1. cubic CuNi$_{3}$ (Pm-3m): GGA-PBE (remark: doubtful) net magnetization 0.37 μB per atom
2. monoclinic MgZn$_{5}$O$_{6}$ (Cm), iron replacing zinc (FeZn) (site 3 of 5), x_Fe = 20%: r²SCAN (remark: doubtful: the moment doesn't fit the electron count, so bands are partly filled on this k-mesh) M$_{tot}$ per cell 4.154 Bohr magnetons, largest atomic spin magnetic moment 3.324 Bohr magnetons
3. Sn3Te4Se2, sheet: GGA-PBEsol valence band maximum below the vacuum level 5.27 eV
4. monoclinic HgP$_{4}$ (P2$_{1}$/c), (010) face, d$_{slab}$ = 10.4 Å: r²SCAN mean nearest-neighbour distance 2.260 angstrom, height difference between the highest and lowest nuclei in the film 9.532 angstrom, minimum interatomic distance 2.137 angstrom
5. rhombohedral AgTaO$_{3}$ (R-3c), (11-20) face, d$_{slab}$ = 5.5 Å: PBE0@PBE valence band maximum below the vacuum level 7.13 eV
6. rhombohedral Al$_{2}$AsSb (R3m), (11-20) face, d$_{slab}$ = 6.3 Å: GGA-PBE (remark: doubtful: the gap is so narrow that the bands may be crossed or inverted) calculated VBM–CBM gap 0.11 eV
7. SiSe2 (I-42d), (110) surface, 6.3 Å film: LDA valence band maximum below the vacuum level 6.30 eV
8. cubic Mg$_{4}$TeSe$_{3}$ (P-43m): GGA-PBE mean electronic dielectric constant ε$_{∞}$ 4.910, long-wavelength index of refraction (isotropic average) 2.216, optical birefringence (extraordinary minus ordinary) 0.000